Cu2 Hg1 O4 Rb4 in P2₁/c by r2SCAN+U → volumetric mass density 4.69 g/cm^3, ΔE vs. competing phases 38 meV atom⁻¹
MnB4 in P21/c by DFT-LDA → volumetric mass density 4.72 g/cm^3, ΔE vs. competing phases -91 meV atom⁻¹, electronic DOS g(EF) 0.03 per eV per atom [lab value: MnB4 (C2/m): density = 4.45 g/cm³ (X-ray density)]
BaRu2Si2 in Fddd by r²SCAN → volumetric mass density 6.46 g/cm^3, ΔE vs. competing phases -78 meV atom⁻¹, cohesive energy 5.51 eV per atom, electronic DOS g(EF) 0.24 per eV per atom
CuAl2-type CrSb₂, non-spin-polarized by r²SCAN → volumetric mass density 8.54 g/cm^3, cohesive energy 2.48 eV per atom, electronic DOS g(EF) 1.007 per eV per atom [lab value: CrSb2 (loellingite, Pnnm): density = 7.24 g/cm³]
Ge1 Sn1 Te2 in R3m by r²SCAN → volumetric mass density 6.08 g/cm^3, cohesive energy 3.06 eV per atom
Bi1 In1 Se2 in C2 by r²SCAN → volumetric mass density 6.09 g/cm^3, ΔE vs. competing phases 105 meV atom⁻¹, cohesive energy 2.86 eV per atom
Al1 La1 O6 Sr1 Ti1 in F-43m by r²SCAN → volumetric mass density 5.81 g/cm^3, ΔE vs. competing phases 12 meV atom⁻¹, cohesive energy 6.63 eV per atom
Ba2DyBiO6 in R-3 by HSE → volumetric mass density 7.84 g/cm^3, ΔE vs. competing phases -80 meV atom⁻¹
Bi1 Cs1 K1 Li1 O3 in P2₁/m by r²SCAN → volumetric mass density 4.86 g/cm^3, ΔE vs. competing phases 20 meV atom⁻¹, cohesive energy 3.57 eV per atom
Cs1 Sb1 Se3 Te1 in P-1 by r2SCAN+rVV10 → volumetric mass density 4.89 g/cm^3, ΔE vs. competing phases 49 meV atom⁻¹, cohesive energy 2.89 eV per atom
Ba2 Bi1 Mg1 O6 in Fm-3m by r²SCAN → volumetric mass density 6.90 g/cm^3, ΔE vs. competing phases 69 meV atom⁻¹, cohesive energy 4.69 eV per atom, electronic DOS g(EF) 0.55 per eV per atom
Ba1 Cd1 O4 Si1 in Ama2 by r²SCAN → volumetric mass density 5.17 g/cm^3, ΔE vs. competing phases 52 meV atom⁻¹, cohesive energy 5.37 eV per atom